{"compound": "rock-salt CdS", "space_group": "Fm-3m", "system": "-4.5% equibiaxial strain in (110), other strain components zero", "method": "SevenNet-l3i5+D3(BJ) (machine-learned potential)", "strain energy [meV atom⁻¹]": 50.22, "⟨σ∥⟩ (tension positive) [GPa]": -10.01}
{"compound": "HfZr2Rh3", "space_group": "Immm", "system": "-1.5% biaxial strain in the (001) plane, other dimensions held", "method": "SevenNet-0 (machine-learned potential)", "strain energy [meV atom⁻¹]": 9.664, "⟨σ∥⟩ (tension positive) [GPa]": -5.777}
{"compound": "C6H7N3O3", "space_group": "P2_1/c", "system": "biaxial ε∥ = +1.6%, (001) plane", "method": "PET-OMat-S+D3(BJ) (machine-learned potential)", "strain energy [meV atom⁻¹]": 0.420, "⟨σ∥⟩ (tension positive) [GPa]": 0.458}
{"compound": "In4Ga2AlP7", "space_group": "R3m", "system": "uniaxial [1-100] strain of +0.5%", "method": "GFN1-xTB (tight binding)", "strain energy [meV atom⁻¹]": 0.143, "uniaxial stress (tension positive) [GPa]": 0.391}